Calculations on Y2Te4O11 in C2/c with DFT-HSE06 yield a formation energy from the elements of -1.9 eV/atom. With DFT-r2SCAN, we obtain for Ir₂AlO₆ in P321, #150 a formation energy from the elements of -1.5 eV/atom. Calculations on ordered As₂Te₁.₅S₁.₅ in Cm, #8 with the study of doping limits (r²SCAN+rVV10, against HSE06's band edges) yield an upper limit of the Fermi level under n-type doping, measured down from the CBM of 0.67 eV and a p-type pinning level E_pin − E_VBM of 0.21 eV. Calculations on Ga₁₀NiLa₂ in I4/mmm, #139 with r²SCAN+rVV10, at 300 K with vibrations yield a phonon-corrected volume V at room temperature from the r2SCAN meta-GGA of 18.93 A^3/atom.